When Li (Im-3m) is measured, the bulk modulus is 11.5 GPa (compressibility). Calculations on fcc Li with PBEsol yield a bulk modulus B_0 of 14 GPa.
With LDA, we obtain for CsCl-type InSe (remark: doubtful: it includes the strain energy of another functional's geometry) an energy relative to the I4/mcm phase of 191.4 meV/atom.